[r2SCAN+U shifted to the HSE06 gap] CaNiP2O7 (P-1): refractive index extrapolated to infinite wavelength = 1.69, electronic contribution to the dielectric constant = 2.85, refractive index at 589 nm = 1.70, long-wavelength refractive-index anisotropy = 0.023, Δn at 589 nm = 0.024, Abbe number V_d = 69
[r2SCAN+U+rVV10 shifted to the HSE06 gap] NaTlFe2Br8 (C2/m): refractive index extrapolated to infinite wavelength = 1.93, electronic contribution to the dielectric constant = 3.74, refractive index at 589 nm = 2.07, long-wavelength refractive-index anisotropy = 0.075, Δn at 589 nm = 0.090, Abbe number V_d = 6.8
[r2SCAN+rVV10 shifted to the HSE06 gap] C14H10N4O6 (P2_1/c): refractive index extrapolated to infinite wavelength = 1.90, electronic contribution to the dielectric constant = 3.60, refractive index at 589 nm = 2.02, long-wavelength refractive-index anisotropy = 0.501, Δn at 589 nm = 0.684, Abbe number V_d = 6.4
[r2SCAN shifted to the HSE06 gap] Rb4IrO5 (I4): refractive index extrapolated to infinite wavelength = 1.93, electronic contribution to the dielectric constant = 3.73, refractive index at 589 nm = 2.07, long-wavelength refractive-index anisotropy = 0.215, Δn at 589 nm = 0.319, direct absorption onset at α = 1 μm⁻¹ = 2.44 eV
[r2SCAN+rVV10 shifted to the HSE06 gap] C12H6Cl4 (C2/c): refractive index extrapolated to infinite wavelength = 1.85, electronic contribution to the dielectric constant = 3.44, refractive index at 589 nm = 1.91, long-wavelength refractive-index anisotropy = 0.376, Δn at 589 nm = 0.424, Abbe number V_d = 20
[r2SCAN+rVV10 shifted to the HSE06 gap] Fr2AuCl5 (I4mm): refractive index extrapolated to infinite wavelength = 1.98, electronic contribution to the dielectric constant = 3.91, refractive index at 589 nm = 3.53, long-wavelength refractive-index anisotropy = 0.296, Δn at 589 nm = 1.096, direct absorption onset at α = 1 μm⁻¹ = 2.07 eV
[r2SCAN+rVV10 shifted to the HSE06 gap] poitevinite (CuSO4·H2O): refractive index extrapolated to infinite wavelength = 1.68, electronic contribution to the dielectric constant = 2.82, refractive index at 589 nm = 1.70, long-wavelength refractive-index anisotropy = 0.076, Δn at 589 nm = 0.085, Abbe number V_d = 40
[r2SCAN shifted to the HSE06 gap] KGa(SeO3)2 (Pnma): refractive index extrapolated to infinite wavelength = 1.81, electronic contribution to the dielectric constant = 3.27, refractive index at 589 nm = 1.84, long-wavelength refractive-index anisotropy = 0.092, Δn at 589 nm = 0.099, Abbe number V_d = 38
[r2SCAN+U shifted to the HSE06 gap] Fe5Ti3O12 (P1): refractive index extrapolated to infinite wavelength = 2.41, electronic contribution to the dielectric constant = 5.82, refractive index at 589 nm = 2.36, long-wavelength refractive-index anisotropy = 0.168, Δn at 589 nm = 0.465, direct absorption onset at α = 1 μm⁻¹ = 1.77 eV
[r2SCAN+U+rVV10 shifted to the HSE06 gap] TlMnPuCl6 (P-31c): refractive index extrapolated to infinite wavelength = 1.73, electronic contribution to the dielectric constant = 2.99, refractive index at 589 nm = 1.75, long-wavelength refractive-index anisotropy = 0.025, Δn at 589 nm = 0.027, Abbe number V_d = 44
[r2SCAN shifted to the HSE06 gap] triclinic bikitaite (LiAlSi2O6·H2O): refractive index extrapolated to infinite wavelength = 1.50, electronic contribution to the dielectric constant = 2.25, refractive index at 589 nm = 1.51, long-wavelength refractive-index anisotropy = 0.016, Δn at 589 nm = 0.016, Abbe number V_d = 84; vs experiment: LiAlSi2O6(H2O) (bikitaite): refractive index = 1.523 (at 589 nm, greatest principal value)
[r2SCAN+U+rVV10 shifted to the HSE06 gap] InTi2I6 (C2): refractive index extrapolated to infinite wavelength = 2.46, electronic contribution to the dielectric constant = 6.05, refractive index at 589 nm = 2.35, long-wavelength refractive-index anisotropy = 0.055, Δn at 589 nm = 0.210, direct absorption onset at α = 1 μm⁻¹ = 1.02 eV